DFT results

ferroelectric orthorhombic HfO<sub>2</sub>, Si replacing Hf adjacent to Ti replacing Hf, charge state 0, C1 symmetry | RPBE at r2SCAN's lattice | mean separation of the defect's silicon atom from 3 neighbouring oxygen atoms 1.761 angstrom